URu2Zn (P4/mmm) by r²SCAN => interband ε2 (0.5 eV) 48, interband ε2 (0.75 eV) 40, interband ε2 (1 eV) 51, interband ε2 (1.25 eV) 41, interband ε2 (1.5 eV) 35, interband ε2 (2 eV) 33
Sc6RuPd5 (Cmmm, orthorhombic) by r²SCAN => interband ε2 (0.5 eV) 63, interband ε2 (0.75 eV) 34, interband ε2 (1 eV) 17, interband ε2 (1.25 eV) 10, interband ε2 (1.5 eV) 7.8, interband ε2 (2 eV) 7.9
LaRhAs (P63/mmc, hexagonal) by r²SCAN => interband ε2 (0.5 eV) 30, interband ε2 (0.75 eV) 32, interband ε2 (1 eV) 29, interband ε2 (1.25 eV) 17, interband ε2 (1.5 eV) 12, interband ε2 (2 eV) 11
ordered TiTa0.5Nb0.5 (Cmcm, orthorhombic) by r²SCAN => interband ε2 (0.5 eV) 72, interband ε2 (0.75 eV) 44, interband ε2 (1 eV) 32, interband ε2 (1.25 eV) 25, interband ε2 (1.5 eV) 20, interband ε2 (2 eV) 14